{"compound": "HfTiNi2W2", "space_group": "Imm2", "method": "PBEsol", "V/N [Å³/atom]": 15.1}
{"compound": "Al₂In₃AsSb₄", "space_group": "R3m", "method": "PET-OMAD-S (machine-learned potential)", "V/N [Å³/atom]": 31.0}
{"compound": "Cd₂MgPbTeSSe₂", "space_group": "P1", "method": "PET-OMat-S (machine-learned potential)", "V/N [Å³/atom]": 31.2}
{"compound": "Hg₂Cd₃S₅", "space_group": "R3m", "system": "under uniaxial strain of -1% in the [0001] direction", "method": "PBEsol", "V/N [Å³/atom]": 24.9}
{"compound": "CdLiN", "space_group": "R3m", "method": "LDA", "V/N [Å³/atom]": 13.3}
{"compound": "AlGaIn₄As₆", "space_group": "P3m1", "method": "optB88-vdW", "V/N [Å³/atom]": 27.9}
{"compound": "GaPd₂Y₃", "space_group": "P4/mmm", "method": "PET-OMat-S (machine-learned potential)", "V/N [Å³/atom]": 22.2}
{"compound": "In₃VNb₂Hf₆", "space_group": "Cmmm", "method": "r2SCAN", "remark": "doubtful", "V/N [Å³/atom]": 20.6}